## Hf₂ZrSb (Cmcm)
r²SCAN results
interband part of Im ε(ω) at a photon energy of 0.5 eV: 29
interband part of Im ε(ω) at a photon energy of 0.75 eV: 24
interband part of Im ε(ω) at a photon energy of 1 eV: 25
interband part of Im ε(ω) at a photon energy of 1.25 eV: 27
interband part of Im ε(ω) at a photon energy of 1.5 eV: 30
interband part of Im ε(ω) at a photon energy of 2 eV: 23

## HfTaN2 (Pbcm)
r²SCAN results
hyperbolic bandwidth: 0.58 eV
avg. Im ε_inter for λ from 800 to 2500 nm: 16